MgAgZnAl (space group F-43m) was studied in r2SCAN, where its unscreened plasma frequency equals 7.62 eV, its root-mean-square Fermi velocity equals 11.3 ×10⁵ m/s and its electrical resistivity times electron MFP equals 9.96 ×10⁻¹⁶ Ω m².
Zr₂Zn₁₆Al (space group R3m) was studied in r2SCAN, where its unscreened plasma frequency equals 3.83 eV, its root-mean-square Fermi velocity equals 5.99 ×10⁵ m/s, its electrical resistivity times electron MFP equals 21.2 ×10⁻¹⁶ Ω m², its lowest plasma frequency ωp equals 3.64 eV, its maximum plasma energy ħω_p equals 4.19 eV and its best-axis ρλ equals 19.1 ×10⁻¹⁶ Ω m².
Within r2SCAN, Ba₃In₂Ga₂ (space group C2/m) is found to have an unscreened plasma frequency of 2.39 eV, a root-mean-square Fermi velocity of 3.76 ×10⁵ m/s, an electrical resistivity times electron MFP of 35.2 ×10⁻¹⁶ Ω m², a lowest plasma frequency ωp of 1.12 eV, a maximum plasma energy ħω_p of 3.64 eV and a best-axis ρλ of 16.1 ×10⁻¹⁶ Ω m².
La₃RhGa₃Sn₂ (space group P6̄2m) was studied in r2SCAN, where its unscreened plasma frequency equals 2.80 eV, its root-mean-square Fermi velocity equals 4.30 ×10⁵ m/s, its electrical resistivity times electron MFP equals 27.9 ×10⁻¹⁶ Ω m², its lowest plasma frequency ωp equals 2.39 eV, its maximum plasma energy ħω_p equals 3.47 eV and its best-axis ρλ equals 17.0 ×10⁻¹⁶ Ω m².
Within r2SCAN, Sc₈OsAg₂ (space group C2/m) is found to have an unscreened plasma frequency of 0.96 eV, a root-mean-square Fermi velocity of 1.83 ×10⁵ m/s, an electrical resistivity times electron MFP of 106 ×10⁻¹⁶ Ω m², a lowest plasma frequency ωp of 0.75 eV, a maximum plasma energy ħω_p of 1.10 eV and a best-axis ρλ of 81.7 ×10⁻¹⁶ Ω m².
Within r2SCAN, Hf4VN4 (space group I4/m) is found to have an unscreened plasma frequency of 3.13 eV, a root-mean-square Fermi velocity of 3.95 ×10⁵ m/s, an electrical resistivity times electron MFP of 22.7 ×10⁻¹⁶ Ω m², a lowest plasma frequency ωp of 2.71 eV, a maximum plasma energy ħω_p of 3.33 eV and a best-axis ρλ of 21.1 ×10⁻¹⁶ Ω m².
Ba₂Ni₅Sn₄ (space group C2/m) was studied in r2SCAN, where its unscreened plasma frequency equals 3.06 eV, its root-mean-square Fermi velocity equals 3.67 ×10⁵ m/s, its electrical resistivity times electron MFP equals 20.9 ×10⁻¹⁶ Ω m², its lowest plasma frequency ωp equals 2.00 eV, its maximum plasma energy ħω_p equals 4.05 eV and its best-axis ρλ equals 12.9 ×10⁻¹⁶ Ω m².
Within r2SCAN+rVV10, Zr4PTe4 (space group C2/m) is found to have an unscreened plasma frequency of 2.15 eV, a root-mean-square Fermi velocity of 3.79 ×10⁵ m/s, an electrical resistivity times electron MFP of 46.0 ×10⁻¹⁶ Ω m², a lowest plasma frequency ωp of 0.74 eV, a maximum plasma energy ħω_p of 3.48 eV and a best-axis ρλ of 19.6 ×10⁻¹⁶ Ω m².
LaTiTeO₆ (space group P312) was studied in r2SCAN, where its unscreened plasma frequency equals 0.42 eV, its root-mean-square Fermi velocity equals 0.82 ×10⁵ m/s, its electrical resistivity times electron MFP equals 309 ×10⁻¹⁶ Ω m², its lowest plasma frequency ωp equals 0.22 eV, its maximum plasma energy ħω_p equals 0.49 eV and its best-axis ρλ equals 251 ×10⁻¹⁶ Ω m².
Sr₅LaTe₆ (space group C2/m) was studied in r2SCAN+rVV10, where its unscreened plasma frequency equals 2.35 eV, its root-mean-square Fermi velocity equals 5.47 ×10⁵ m/s, its electrical resistivity times electron MFP equals 50.0 ×10⁻¹⁶ Ω m², its lowest plasma frequency ωp equals 2.24 eV, its maximum plasma energy ħω_p equals 2.52 eV and its best-axis ρλ equals 43.4 ×10⁻¹⁶ Ω m².
Within r2SCAN, BaNi₂Sn₂ (space group C2/m) is found to have an unscreened plasma frequency of 3.59 eV, a root-mean-square Fermi velocity of 5.06 ×10⁵ m/s, an electrical resistivity times electron MFP of 20.9 ×10⁻¹⁶ Ω m², a lowest plasma frequency ωp of 3.46 eV, a maximum plasma energy ħω_p of 3.76 eV and a best-axis ρλ of 20.0 ×10⁻¹⁶ Ω m².
Cu2Cr3TiS8 (space group R-3m) was studied in r2SCAN, where its unscreened plasma frequency equals 1.66 eV, its root-mean-square Fermi velocity equals 2.19 ×10⁵ m/s, its electrical resistivity times electron MFP equals 42.2 ×10⁻¹⁶ Ω m², its lowest plasma frequency ωp equals 1.56 eV, its maximum plasma energy ħω_p equals 1.71 eV and its best-axis ρλ equals 38.5 ×10⁻¹⁶ Ω m².